DFT results

At the r2SCAN level, Li2ReI6 [P-31m] shows a highest magnetic moment on any atom of 1.99 μ_B, a magnetization of 0.00 T and an energy of the lowest non-ferromagnetic order relative to the ferromagnetic state of -39.9 meV per magnetic atom.

According to r²SCAN+U, Mg3Ti3O8 [C2/m] has a highest magnetic moment on any atom of 0.67 μ_B, a magnetization of 0.00 T and an energy of the lowest non-ferromagnetic order relative to the ferromagnetic state of -22 meV per magnetic atom.

At the r²SCAN+U level, CrTc2O2F7 [C2/c] shows a highest magnetic moment on any atom of 2.43 μ_B, a magnetization of 0.00 T and an energy of the lowest non-ferromagnetic order relative to the ferromagnetic state of -247 meV per magnetic atom.

At the r²SCAN+rVV10 level, VBSeS3 [C2/m] (remark: the magnetic order is undecided) shows a highest magnetic moment on any atom of 1.69 μ_B, a magnetization of 0.00 T, a magnitude of the spin polarization at the Fermi level of 0.00 % and an energy of the lowest non-ferromagnetic order relative to the ferromagnetic state of -3 meV per magnetic atom.